First-principles data

C11H23N3OS2 [P-1]
functional: r2SCAN+rVV10
mean Bader basin volume (C): 7.9 Å³
mean Bader basin volume (H): 5.9 Å³
mean Bader basin volume (O): 17.7 Å³
mean Bader basin volume (N): 9.8 Å³
mean Bader basin volume (S): 30.7 Å³

orthorhombic MnSmO3
functional: r2SCAN+U
mean Bader basin volume (Sm): 14.7 Å³
mean Bader basin volume (Mn): 7.7 Å³
mean Bader basin volume (O): 12.2 Å³

RhSc2La [P4/mmm]
functional: r²SCAN
mean Bader basin volume (La): 34.8 Å³
mean Bader basin volume (Sc): 14.6 Å³
mean Bader basin volume (Rh): 29.7 Å³

C8H4N2O2 [P21/c]
functional: r2SCAN+rVV10
mean Bader basin volume (C): 8.9 Å³
mean Bader basin volume (H): 5.8 Å³
mean Bader basin volume (O): 13.8 Å³
mean Bader basin volume (N): 16.8 Å³